- SrGeN$_2$ (P2$_1$2$_1$2$_1$): DFT-r2SCAN computed minimum direct energy gap 3.38 eV
- SnSrGe (Cmcm): r2SCAN, from the optical spectrum plasma frequency ω$_p$ of the free electrons 4.86 eV
- ScGa3O3N2 (P63/mmc): DFT-HSE06 total magnetic moment per atom 0.00 μ_B/atom
- RbCuBr2 (P42/m): r2SCAN+rVV10 total magnetic moment per atom 0.00 μ_B/atom
- Cu$_5$LiP$_2$ (Immm): DFT-r2SCAN ħω_p (r²SCAN) 4.80 eV, r2SCAN resistivity of a square wire of width 8 nm at 300 K 26.0 μΩ-cm, resistivity due to phonon scattering at 77 K, calculated with Ziman's formula 2.26 μΩ-cm, temperature coefficient of the phonon-limited resistivity at 300 K in r2SCAN 0.374 % per K, Drude mean free time of electrons at 300 K from the r2SCAN functional 14.1 fs, ratio of the largest to the smallest principal resistivity calculated with r2SCAN 1.93
- MgAuP (F-43m): DFT-r2SCAN atomic volume 18.8 Å3/atom
- zirconium nitride fluoride (P2$_1$/c): r2SCAN+D4 theoretical density 5.46 g/cm3, decomposition energy (negative if stable) -95 meV per atom
- Na$_3$HO (R$\bar{3}$): rev-vdW-DF2 ΔE$_f$ -0.84 eV/atom
- In$_2$O$_2$ICl (Pmm2): r2SCAN+rVV10 energy separation to the next band at the valence band maximum 2.18 eV, smallest vertical gap to the next band up among states near the conduction band edge 2.37 eV, minimum energy spacing between the highest and second-highest valence bands near the band edge 1.65 eV, electron effective mass averaged in the layer plane 0.28 m_e
- TiCaN$_2$ (P4/nmm): DFT-r2SCAN ΔE$_f$ -1.65 eV/atom
- Pb$_{17}$Hg$_{24}$Se$_{11}$ (Amm2): r2SCAN, from the Fermi surface directionally averaged Drude plasma energy 3.89 eV
- Mg$_2$SrRaS$_4$ (Cm): r2SCAN+rVV10 ΔE$_f$ -1.99 eV/atom
- HfScSb (I4/mmm): DFT-r2SCAN theoretical density 8.42 g/cm3, decomposition energy (negative if stable) 34 meV per atom, cohesive energy (E$_{coh}$) 5.05 eV/atom, DOS at E$_F$ 0.92 per eV per atom
- TaPt3 (Pmmn): DFT-r2SCAN theoretical density 20.40 g/cm3, decomposition energy (negative if stable) -87 meV per atom, cohesive energy (E$_{coh}$) 7.01 eV/atom, DOS at E$_F$ 0.50 per eV per atom
- La$_3$SbO$_7$ (Cmcm): DFT-r2SCAN (remark: without LO-TO splitting) highest-frequency Γ mode without LO–TO splitting 725 cm-1
- KP$_7$ (P2$_1$/m): r2SCAN+rVV10 ΔE$_f$ -0.17 eV/atom
- AuPtLi$_2$ (P4/mmm): DFT-r2SCAN electron-phonon resistivity at 300 K 3.9 μΩ-cm
- Ti$_2$TmNaO$_6$ (Pmn2$_1$): r2SCAN+rVV10 wavenumber of the lowest optical phonon at the Γ point 99 cm-1, highest Γ-point phonon frequency including LO–TO splitting 822 cm-1
- Al$_3$Cu$_2$ (P$\bar{3}$m1): DFT-r2SCAN electron-phonon resistivity at 300 K 6.6 μΩ-cm
- BiLa$_2$O$_4$Cl (P4mm): DFT-r2SCAN atomic volume 18.7 Å3/atom
- B1 zinc oxide, carriers: electrons: a model fitted to full electron-phonon transport (PBEsol, on bands fitted to HSE06's) optimized power factor S²σ for electron doping (directional mean, model calibrated on full matrix elements) 4.9 μW/(cm K²)
- silver iodide (P$\bar{3}$m1): r2SCAN+D4 total magnetic moment per atom 0.00 μ_B/atom
- Y2GeSbS2 (P-4m2): DFT-PBEsol theoretical density 5.65 g/cm3, DOS at E$_F$ 0.31 per eV per atom
- Ga$_2$CsAsS$_2$ (P$\bar{4}$m2): DFT-r2SCAN atomic volume 25.3 Å3/atom